Rb2PuAs2O6 (C2/m) was studied in DFT-r2SCAN, where its electron mass in a direction 3° away from the perpendicular to the b–c plane equals 3.5 m_0 and its me*[010] equals 8.3 m_0.